Computed values

HSE06 (relaxed in HSE06) + transition-state theory with r2SCAN prefactors gives interstitial molecular H2 in amorphous InGaZnO4 quenched at 3 K/ps (mean over sites beside voids) (remark: a learned potential made the glass; not checked against measurements) a log10 of the lowest-barrier hop's rate per second (charge 0, H2 moves to another place, at 100 °C) of 0.2.